Relaxed structures from a DFT study of cyclo[C(CH2CH3)CH2CH2CH2CH] adsorbed on Al-terminated NiAl(100)

They can include metastable forms and reference structures, such as a clean host or a free molecule. Learned potentials proposed many of the starting structures, and made any amorphous part.

A slab (Al48C7H12Ni36), relaxed in rev-vdW-DF2 with the first 48 atoms held:
103
Lattice="10.3862 0 0 -3.9947 9.5872 0 0 0 27.5" pbc="T T F"
Al 1.997 0.4 6
Al 5.992 1.198 6
Al -0.399 1.997 6
Al 3.595 2.796 6
Al 7.59 3.595 6
Al 1.198 4.394 6
Al 5.193 5.193 6
Al -1.198 5.992 6
Al 2.796 6.791 6
Al 6.791 7.59 6
Al 0.399 8.389 6
Al 4.394 9.188 6
Ni 0 0 7.44
Ni 3.995 0.799 7.44
Ni 7.989 1.598 7.44
Ni 1.598 2.397 7.44
Ni 5.593 3.196 7.44
Ni -0.799 3.995 7.44
Ni 3.196 4.794 7.44
Ni 7.19 5.593 7.44
Ni 0.799 6.392 7.44
Ni 4.794 7.19 7.44
Ni -1.598 7.989 7.44
Ni 2.397 8.788 7.44
Al 1.997 0.4 8.881
Al 5.992 1.198 8.881
Al -0.399 1.997 8.881
Al 3.595 2.796 8.881
Al 7.59 3.595 8.881
Al 1.198 4.394 8.881
Al 5.193 5.193 8.881
Al -1.198 5.992 8.881
Al 2.796 6.791 8.881
Al 6.791 7.59 8.881
Al 0.399 8.389 8.881
Al 4.394 9.188 8.881
Ni 0 0 10.321
Ni 3.995 0.799 10.321
Ni 7.989 1.598 10.321
Ni 1.598 2.397 10.321
Ni 5.593 3.196 10.321
Ni -0.799 3.995 10.321
Ni 3.196 4.794 10.321
Ni 7.19 5.593 10.321
Ni 0.799 6.392 10.321
Ni 4.794 7.19 10.321
Ni -1.598 7.989 10.321
Ni 2.397 8.788 10.321
Al 2.01 0.422 11.768
Al 6.003 1.205 11.767
Al -0.368 2.005 11.772
Al 3.602 2.804 11.78
Al 7.587 3.587 11.766
Al 1.205 4.401 11.774
Al 5.188 5.191 11.784
Al -1.234 5.982 11.764
Al 2.793 6.784 11.776
Al 6.771 7.569 11.768
Al 0.397 8.42 11.762
Al 4.398 9.156 11.774
Ni 8.09 1.543 13.242
Ni -0.793 4.002 13.242
Ni 0.717 6.438 13.198
Ni -1.619 8.005 13.164
Ni -3.97 9.577 13.209
Ni 4.007 0.868 13.307
Ni 1.665 2.428 13.296
Ni 5.558 3.228 13.286
Ni 3.232 4.771 13.287
Ni 7.118 5.554 13.323
Ni 4.784 7.11 13.328
Ni 2.383 8.78 13.253
Al 6.059 1.204 14.537
Al 7.615 3.535 14.54
Al 1.996 0.377 14.616
Al -0.331 1.996 14.627
Al 1.178 4.455 14.583
Al -1.242 6.014 14.602
Al 2.718 6.778 14.577
Al 6.819 7.605 14.595
Al 0.354 8.415 14.605
Al 4.416 9.141 14.6
Al 3.594 2.805 14.787
Al 5.18 5.183 14.84
H 5.508 1.571 16.74
C 4.059 3.247 16.704
H 6.973 3.793 16.736
C 4.904 4.589 16.787
H 3.192 5.872 17.115
H 5.287 7.396 17.119
H 3.105 3.401 17.242
C 4.878 2.18 17.45
C 6.212 4.153 17.482
C 4.134 5.614 17.646
H 4.251 1.439 17.97
H 6.717 4.97 18.018
C 4.87 6.9 18.012
C 5.843 2.951 18.355
H 4.19 7.617 18.498
H 3.792 5.12 18.579
H 6.715 2.359 18.675
H 5.705 6.717 18.704
H 5.316 3.291 19.263

A slab (Al48C7H12Ni36), relaxed in rev-vdW-DF2 with the first 48 atoms held:
103
Lattice="10.3862 0 0 -3.9947 9.5872 0 0 0 27.5" pbc="T T F"
Al 1.997 0.4 6
Al 5.992 1.198 6
Al -0.399 1.997 6
Al 3.595 2.796 6
Al 7.59 3.595 6
Al 1.198 4.394 6
Al 5.193 5.193 6
Al -1.198 5.992 6
Al 2.796 6.791 6
Al 6.791 7.59 6
Al 0.399 8.389 6
Al 4.394 9.188 6
Ni 0 0 7.44
Ni 3.995 0.799 7.44
Ni 7.989 1.598 7.44
Ni 1.598 2.397 7.44
Ni 5.593 3.196 7.44
Ni -0.799 3.995 7.44
Ni 3.196 4.794 7.44
Ni 7.19 5.593 7.44
Ni 0.799 6.392 7.44
Ni 4.794 7.19 7.44
Ni -1.598 7.989 7.44
Ni 2.397 8.788 7.44
Al 1.997 0.4 8.881
Al 5.992 1.198 8.881
Al -0.399 1.997 8.881
Al 3.595 2.796 8.881
Al 7.59 3.595 8.881
Al 1.198 4.394 8.881
Al 5.193 5.193 8.881
Al -1.198 5.992 8.881
Al 2.796 6.791 8.881
Al 6.791 7.59 8.881
Al 0.399 8.389 8.881
Al 4.394 9.188 8.881
Ni 0 0 10.321
Ni 3.995 0.799 10.321
Ni 7.989 1.598 10.321
Ni 1.598 2.397 10.321
Ni 5.593 3.196 10.321
Ni -0.799 3.995 10.321
Ni 3.196 4.794 10.321
Ni 7.19 5.593 10.321
Ni 0.799 6.392 10.321
Ni 4.794 7.19 10.321
Ni -1.598 7.989 10.321
Ni 2.397 8.788 10.321
Al 1.993 0.392 11.772
Al 5.995 1.21 11.765
Al -0.405 1.992 11.778
Al 3.566 2.789 11.77
Al 7.578 3.593 11.77
Al 1.183 4.373 11.767
Al 5.19 5.225 11.777
Al -1.197 5.958 11.768
Al 2.816 6.811 11.771
Al 6.797 7.594 11.77
Al 0.433 8.397 11.762
Al 4.398 9.192 11.781
Ni 3.991 0.793 13.236
Ni 3.166 4.802 13.194
Ni 0.827 6.377 13.177
Ni -1.513 7.941 13.201
Ni 10.356 0.024 13.277
Ni 8.025 1.575 13.28
Ni 1.535 2.365 13.293
Ni 5.491 3.259 13.251
Ni -0.81 3.92 13.315
Ni 7.19 5.601 13.273
Ni 4.808 7.269 13.316
Ni 2.46 8.82 13.31
Al 5.966 1.256 14.536
Al 7.523 3.587 14.544
Al 2.024 0.341 14.581
Al 3.527 2.798 14.625
Al 1.204 4.415 14.614
Al 5.15 5.245 14.622
Al -1.154 5.962 14.604
Al 2.782 6.774 14.615
Al 6.868 7.612 14.562
Al 0.444 8.369 14.604
Al -0.391 1.98 14.794
Al 4.398 9.208 14.803
C 9.521 1.52 16.71
H 8.047 3.173 16.692
C 8.696 0.17 16.755
H 6.569 0.811 16.753
H 6.413 8.443 16.96
H 0.083 1.392 17.264
C 8.662 2.573 17.426
H 4.879 7.692 17.409
C 7.383 0.544 17.48
C 5.454 8.634 17.496
H -1.127 3.329 17.961
H 2.972 9.292 18.062
C 7.678 1.8 18.31
H 6.772 2.377 18.555
C 5.792 8.866 18.973
H -0.018 0.201 19.122
H 8.168 1.527 19.258
H 6.388 8.029 19.365
H 4.88 8.937 19.585

A slab (Al48C7H12Ni36), relaxed in rev-vdW-DF2 with the first 48 atoms held:
103
Lattice="10.3862 0 0 -3.9947 9.5872 0 0 0 27.5" pbc="T T F"
Al 1.997 0.4 6
Al 5.992 1.198 6
Al -0.399 1.997 6
Al 3.595 2.796 6
Al 7.59 3.595 6
Al 1.198 4.394 6
Al 5.193 5.193 6
Al -1.198 5.992 6
Al 2.796 6.791 6
Al 6.791 7.59 6
Al 0.399 8.389 6
Al 4.394 9.188 6
Ni 0 0 7.44
Ni 3.995 0.799 7.44
Ni 7.989 1.598 7.44
Ni 1.598 2.397 7.44
Ni 5.593 3.196 7.44
Ni -0.799 3.995 7.44
Ni 3.196 4.794 7.44
Ni 7.19 5.593 7.44
Ni 0.799 6.392 7.44
Ni 4.794 7.19 7.44
Ni -1.598 7.989 7.44
Ni 2.397 8.788 7.44
Al 1.997 0.4 8.881
Al 5.992 1.198 8.881
Al -0.399 1.997 8.881
Al 3.595 2.796 8.881
Al 7.59 3.595 8.881
Al 1.198 4.394 8.881
Al 5.193 5.193 8.881
Al -1.198 5.992 8.881
Al 2.796 6.791 8.881
Al 6.791 7.59 8.881
Al 0.399 8.389 8.881
Al 4.394 9.188 8.881
Ni 0 0 10.321
Ni 3.995 0.799 10.321
Ni 7.989 1.598 10.321
Ni 1.598 2.397 10.321
Ni 5.593 3.196 10.321
Ni -0.799 3.995 10.321
Ni 3.196 4.794 10.321
Ni 7.19 5.593 10.321
Ni 0.799 6.392 10.321
Ni 4.794 7.19 10.321
Ni -1.598 7.989 10.321
Ni 2.397 8.788 10.321
Al 1.993 0.393 11.773
Al 6.002 1.205 11.759
Al -0.405 1.993 11.777
Al 3.563 2.787 11.765
Al 7.58 3.593 11.771
Al 1.178 4.374 11.763
Al 5.188 5.223 11.775
Al -1.198 5.962 11.772
Al 2.814 6.811 11.771
Al 6.797 7.597 11.76
Al 0.432 8.395 11.767
Al 4.4 9.193 11.784
Ni 4.004 0.795 13.218
Ni 5.49 3.249 13.237
Ni 3.157 4.794 13.185
Ni 0.829 6.377 13.171
Ni -1.514 7.944 13.236
Ni 10.354 0.038 13.289
Ni 8.037 1.566 13.293
Ni 1.528 2.382 13.292
Ni -0.806 3.911 13.314
Ni 7.182 5.607 13.273
Ni 4.795 7.262 13.311
Ni 2.476 8.815 13.327
Al 5.972 1.256 14.517
Al 7.521 3.596 14.536
Al 6.851 7.622 14.517
Al 2.039 0.368 14.567
Al 3.53 2.797 14.62
Al 1.201 4.42 14.62
Al 5.14 5.228 14.618
Al -1.15 5.952 14.598
Al 2.782 6.761 14.625
Al 0.45 8.371 14.609
Al -0.394 1.978 14.816
Al 4.413 9.19 14.836
H 6.569 1.109 16.6
C 9.498 1.524 16.741
H 8.155 3.289 16.727
H 6.57 7.492 16.719
C 8.607 0.215 16.793
H 0.056 1.353 17.291
C 7.269 0.713 17.387
H -3.079 8.971 17.41
C 8.693 2.625 17.462
C 6.547 8.195 17.585
H 4.438 7.911 17.843
C 5.15 8.756 17.8
H 2.707 9.498 17.887
H -1.06 3.315 18.04
C 7.623 1.904 18.285
H 6.873 7.585 18.443
H 6.754 2.537 18.525
H 5.138 9.212 18.812
H 8.048 1.547 19.238
